Computed values

Task: estimate the GGA-PBE result for GeNiP2 (P-1).
Answer: density 5.02 g/cm³, cohesive energy 4.11 eV/atom and states at Fermi level 0.30 per eV per atom

Q: What does GGA-PBE give for CuLaSe2 (P21/c)?
A: The density is 6.35 g/cm³, the energy above competing phases is -8 meV/atom and the cohesive energy is 4.58 eV/atom.
In the lab, it shows a density of 6.65 g/cm³ (monoclinic, X-ray).